Calculated properties

| crystal | symmetry | case | theory | result |
|---|---|---|---|---|
| Gd<sub>4</sub>IrIn | F-43m, cubic | - | r2SCAN meta-GGA | In 5s PDOS per atom integrated over occupied states 1.1; DOS-weighted average of E − E<sub>F</sub> over occupied In 5s states -5.61 eV; In 5p PDOS per atom integrated over occupied states 2.3; DOS-weighted average of E − E<sub>F</sub> over occupied In 5p states -1.99 eV |
| BaCrTe<sub>3</sub> | Pbcm, orthorhombic | - | r2SCAN+rVV10 | N(E<sub>F</sub>) 0.19 per eV per atom |
| Sc<sub>4</sub>AgAl<sub>3</sub> | Pmmm, orthorhombic | - | r2SCAN meta-GGA | d<sub>NN</sub>(Sc–Al) 2.93 Å; d<sub>NN</sub>(Sc–Ag) 2.94 Å |
| KAgPb<sub>2</sub> | Cmcm, orthorhombic | - | r2SCAN meta-GGA | lightness (L*) 78; redness (a*) -1; CIELAB b* (+ yellow, − blue) -5; C* 5 |
| RbLuS<sub>2</sub> | R-3m, rhombohedral | - | r2SCAN+rVV10 | ratio of bulk modulus to shear modulus 1.56; P-wave velocity V<sub>P</sub> 4.26 km s⁻¹; v<sub>t</sub> 2.51 km s⁻¹; mean acoustic wave velocity 2.78 km s⁻¹; Debye temperature T<sub>D</sub> 280 K; minimum lattice contribution to the thermal conductivity 0.59 W/mK |
| Ba<sub>2</sub>Pt<sub>4</sub>BiSb<sub>3</sub> | P-4m2, tetragonal | - | r2SCAN+rVV10 | unscreened Drude plasma energy 3.89 eV; lowest principal unscreened plasma frequency 2.36 eV; lowest plasmon frequency 12.19 eV; quasi-static Q<sub>LSPR</sub> (−ε<sub>1</sub>/ε<sub>2</sub>) at 633 nm 0.26; absorptance averaged over the solar spectrum in the opaque limit 44 %; VLT (10 nm film) 39 % |
| TiV<sub>2</sub>Ru<sub>5</sub>B<sub>2</sub> | P4/mbm, tetragonal | Ru-99 Moessbauer spectrometry | r2SCAN meta-GGA | average isomer shift relative to Ru metal -0.08 mm/s |
| C<sub>22</sub>H<sub>12</sub>N<sub>4</sub> | P-1, triclinic | - | HSE06 hybrid DFT | calculated E<sub>g</sub> (direct) 1.11 eV; calculated energy gap including spin-orbit interaction 1.09 eV |